Crystal; Symmetry; System; Theory; Remark; Result
V-Ru-Mn compound VRuMn₂; #123; -; vdW-DF-cx; "not the ground state; doubtful: it includes the strain energy of another functional's geometry"; ΔEf 0.0 eV/atom
Sc2RuAu; Pm-3m; -; DFT (r2SCAN); -; ΔEf -0.8 eV/atom
Sc₂S₂Se; #166; -; DFT-LDA; -; volume per atom 21 Å³/atom
β-InSe; -; (0001) plane strained biaxially by +1%; r2SCAN+D4; -; "strain energy per atom 1.421 meV atom⁻¹; average of the two in-plane principal stresses (tension taken as positive) 0.798 GPa"